Computed values

Formula & Symmetry & Theory & Total magnetic moment per atom [μB per atom] \\
\hline
B3O6Sb & C2 & HSEsol & 0.0 \\
rubidium rhodium tin oxide Rb3Rh3Sn4O14 & P1 & r²SCAN & 0.0 \\